Simulation summary

## Ta7Cr in Cmmm
DFT (PBEsol) results
remark: without LO-TO splitting
ω_max(Γ): 210 cm^-1

## Li2KSbS4 in I-42m
r2SCAN meta-GGA results
remark: without LO-TO splitting
ω_max(Γ): 383 cm^-1

## potassium titanium oxide (KTiO3) in C2/m
HSE06 hybrid DFT results
remark: without LO-TO splitting
ω_max(Γ): 970 cm^-1

## ordered Ga0.5Al0.5N in R3m
r2SCAN meta-GGA results
remark: without LO-TO splitting
ω_max(Γ): 728 cm^-1

## lithium telluride (Li3Te2) in P-3m1
DFT-LDA results
remark: without LO-TO splitting
ω_max(Γ): 360 cm^-1

## GeSi6C7 in I-4m2
DFT (PBEsol) results
remark: without LO-TO splitting
ω_max(Γ): 930 cm^-1

## ordered ZnSe0.5Te0.5 in Pmc2_1
DFT (PBEsol) results
remark: without LO-TO splitting
ω_max(Γ): 214 cm^-1

## Zn4PbS4Te in R3m
r2SCAN meta-GGA results
remark: without LO-TO splitting
ω_max(Γ): 336 cm^-1

## SiBr4 in I-42m, at 2 GPa
rVV10 results
remark: without LO-TO splitting
ω_max(Γ): 448 cm^-1

## Zn2ZrO4 in Imma
DFT (PBEsol) results
remark: without LO-TO splitting
ω_max(Γ): 655 cm^-1

## BeMg3SeTe3 in Pmm2
DFT (PBEsol) results
remark: without LO-TO splitting
ω_max(Γ): 440 cm^-1

## yttrium palladium germanide (YPd5Ge) in P4/mmm
DFT (PBEsol) results
remark: without LO-TO splitting
ω_max(Γ): 246 cm^-1

## GaSbNP in P3m1
HISS results
remark: without LO-TO splitting
ω_max(Γ): 631 cm^-1

## zinc gallium tin nitride (ZnGa2SnN4) in I-42m
DFT (PBEsol) results
remark: without LO-TO splitting
ω_max(Γ): 653 cm^-1

## VTaC in P21/m
DFT (PBEsol) results
remark: without LO-TO splitting
ω_max(Γ): 711 cm^-1

## BaRh2GeAs in I4mm, +1.5% biaxial strain in the (001) plane
r2SCAN meta-GGA results
remark: without LO-TO splitting
ω_max(Γ): 248 cm^-1

## intermetallic Ru2Ir3Ag in P4/mmm
r2SCAN meta-GGA results
remark: without LO-TO splitting
ω_max(Γ): 253 cm^-1

## TiFe2Si in Fm-3m
DFT (PBEsol) results
remark: without LO-TO splitting
ω_max(Γ): 350 cm^-1

## rubidium magnesium gold selenide (RbMgAuSe2) in Cmme, at the lattice parameters of RbMgAuTe2
DFT (PBEsol) results
remark: without LO-TO splitting
ω_max(Γ): 305 cm^-1

## intermetallic YHfPt4Al2 in P-6m2
PET-OMat-S (machine-learned potential) results
remark: without LO-TO splitting
ω_max(Γ): 309 cm^-1

## lithium zinc aluminum selenide (LiZn2AlSe4) in I-42m
HSE06 hybrid DFT results
remark: without LO-TO splitting
ω_max(Γ): 368 cm^-1

## sodium iridium telluride (NaIrTe2) in P-3m1
r2SCAN meta-GGA results
remark: without LO-TO splitting
ω_max(Γ): 182 cm^-1

## CaMg3Se4 in Cm, -3.6% uniaxial strain along [010]
r2SCAN meta-GGA results
remark: without LO-TO splitting
ω_max(Γ): 310 cm^-1

## ordered Cd0.8Hg0.2Se in I-4m2
r2SCAN meta-GGA results
remark: without LO-TO splitting
ω_max(Γ): 195 cm^-1

## GaNbO4 in C2/m, -0.75% biaxial strain in the (001) plane
DFT (PBEsol) results
remark: without LO-TO splitting
ω_max(Γ): 905 cm^-1

## Mg3ZnS3Se in R3m, biaxial ε∥ = +1.5%, (11-20) plane
DFT (PBEsol) results
remark: without LO-TO splitting
ω_max(Γ): 381 cm^-1

## strontium zinc silicide (SrZnSi) in P6_3/mmc
r2SCAN meta-GGA results
remark: without LO-TO splitting
ω_max(Γ): 293 cm^-1

## titanium molybdenum silicide (Ti3MoSi2) in Cmmm
HSE06 hybrid DFT results
remark: without LO-TO splitting
ω_max(Γ): 382 cm^-1

## Bi2OS2 in P4/nmm, (110) plane strained biaxially by +3%, remaining dimensions unchanged
rVV10 results
remark: without LO-TO splitting
ω_max(Γ): 427 cm^-1

## AlBAs2 in P-4m2
PET-MAD-S 1.6 (machine-learned potential) results
remark: without LO-TO splitting
ω_max(Γ): 644 cm^-1

## intermetallic Mg3Au2Cu in Cmmm
r2SCAN meta-GGA results
remark: without LO-TO splitting
ω_max(Γ): 287 cm^-1

## intermetallic SrAg2Sn3 in P6/mmm
HSEsol results
remark: without LO-TO splitting
ω_max(Γ): 180 cm^-1